PBEsol+D3 predicts that trigonal Al2InN3 in P-3m1, No. 164 (-2% biaxial strain in the (0001) plane) has a conduction-band effective mass of 0.37 m0.
MEAM (force field) predicts that B2 nickel monoaluminide in Pm-3m, No. 221 (at 4.5 GPa) (remark: without LO-TO splitting) has a highest-frequency Γ mode without LO–TO splitting of 320 cm⁻¹.
PBE predicts that LiNbO3-type magnesium metasilicate has a static dielectric constant of 14.0. When MgSiO3 (phase not stated) is measured, the static permittivity is 6 (ceramic, at 1 MHz).
PBE gives GeSi5N8 in Pm (+1.12% shear strain between [001] and [010]) a hole effective mass (harmonic mean over directions) of 1.103 m0, a strain energy Es of 0.402 meV atom⁻¹ and a shear stress τ of 1.027 GPa.
LDA gives hexagonal MoReSe4 in P-6m2, No. 187 (at 2 GPa) a DOS within ~0.2 eV of EF of 0.504 states/eV per atom.
MACE-MPA-0 (machine-learned potential) gives tetragonal Sn2LaNbO6 in P4/mmm, No. 123 (remark: without LO-TO splitting) a highest-frequency Γ mode without LO–TO splitting of 774 cm⁻¹.
LDA predicts that trigonal Mg3SeTe2 in P3m1, No. 156 (+1% biaxial strain in the (0001) plane, other dimensions held) has a strain energy Es of 1.822 meV atom⁻¹ and a mean in-plane stress (negative in compression) of 0.924 GPa.
PBEsol predicts that tetragonal MnCuCd2 in P4/mmm, No. 123 (+1.2% biaxial strain in the (001) plane) has a total magnetic moment per atom of 0.94 μB per atom.
PBEsol gives SrSnO3 in Imma (-4.5% biaxial strain in the (001) plane) (remark: without LO-TO splitting) a highest-frequency Γ mode without LO–TO splitting of 793 cm⁻¹.
PBE gives tetragonal MoNb in P4/mmm, No. 123 a volumetric mass density of 9.130 g/cm3, an average nearest-neighbor distance of 2.677 Å, a lattice parameter a of 2.677 Å, a c of 4.793 Å and a ⟨d⟩ from the Nb site to its 12 NNs of 2.928 Å.
r2SCAN gives LaYIn2O6 in P3m1 a volume of 13.6 Å3/atom.
PBEsol predicts that tetragonal Ba2TiSnO6 in P4/mmm, No. 123 (-2.25% biaxial strain in the (001) plane, other dimensions held) has an average nearest-neighbor distance of 2.129 Å, a minimum first-shell distance around Ti of 1.921 Å and a distance from Ti to its farthest first-shell neighbor of 2.031 Å.
PBE predicts that MgB2ZrO6 in R-3 has a volumetric mass density of 3.810 g/cm3, an average nearest-neighbor distance of 1.538 Å, a lattice parameter a of 4.791 Å, a c of 15.34 Å and a ⟨d⟩ from the Mg site to its 6 NNs of 2.148 Å.
PBEsol predicts that AgInSTe in R3m has a volume of 22.6 Å3/atom.
PBE predicts that InGa3P2Sb2 in R3m has a DOS within ~0.2 eV of EF of 0.035 states/eV per atom.
r2SCAN predicts that δ-molybdenum mononitride in P63mc, No. 186 (-2% uniaxial strain along [0001]) (remark: doubtful) has a strain energy Es of 7.980 meV atom⁻¹.
PBEsol predicts that tetragonal InLiS in P4/mmm, No. 123 has a B0 of 37 GPa.
Tersoff (force field) predicts that GeSi2 in Cm (-1% uniaxial strain along [100]) has a volume of 20.7 Å3/atom.
PET-OMat-S (machine-learned potential) predicts that trigonal In6P5As in P3m1, No. 156 has a B0 of 55 GPa.
rigid-ion Morse (force field) gives cubic TiSiO4 (titanium orthosilicate) in F-43m, No. 216 (-1.5% biaxial strain in the (001) plane) a strain energy Es of 2.570 meV atom⁻¹ and a mean in-plane stress (negative in compression) of -1.385 GPa.
PBE predicts that rhombohedral GaAl5N6 in R3, No. 146 has a polycrystalline transverse sound velocity of 5.657 km s⁻¹ and a Debye temperature from elastic wave velocities of 844.8 K.
PBEsol predicts that monoclinic ordered W0.4Mo0.6 in C2/m, No. 12 (+0.75% uniaxial strain along [100]) has a volume of 15.5 Å3/atom.
PBE gives orthorhombic ordered Ba0.75Sr0.25Si2 in Cmmm, No. 65 a DOS within ~0.4 eV of EF of 0.485 states/eV per atom.
PBE predicts that a freestanding sheet of ScBCO has a calculated band gap of 0.48 eV.
PW91 predicts that tetragonal ordered Cs0.5Rb0.5GeCl3 in P4/mmm, No. 123 (remark: doubtful: it includes the strain energy of another functional's geometry) has a formation energy per atom of -1.37 eV/atom.
PBE gives rhombohedral ordered Si0.5Ge0.5 in R-3m, No. 166 a hole effective mass (harmonic mean over directions) of 0.104 m0.
MACE-MPA-0+D3(BJ) (machine-learned potential) predicts that cubic InF3 (indium(III) fluoride) in Pm-3m, No. 221 (-2% biaxial strain in the (110) plane) has a strain energy Es of 5.472 meV atom⁻¹ and a mean in-plane stress (negative in compression) of -2.458 GPa.
LDA predicts that WTaNbC3 in P3m1 has a DOS within ~0.2 eV of EF of 0.390 states/eV per atom.
MEAM (force field) predicts that monoclinic NiPt in P2, No. 3 (+1.6% uniaxial strain along [001]) has a strain energy Es of 2.198 meV atom⁻¹ and a uniaxial stress (+ tensile, − compressive) of 3.338 GPa.
revPBE gives Mg4SnGe in P4/mmm a B0 of 43 GPa.
MACE-MPA-0 (machine-learned potential) predicts that tetragonal Ni2AuSn in P42/mmc, No. 131 has a formation energy per atom of -0.06 eV/atom.
RPBE predicts that tetragonal C3Si in P-4m2, No. 115 (-2% biaxial strain in the (001) plane) has a static dielectric constant of 8.9.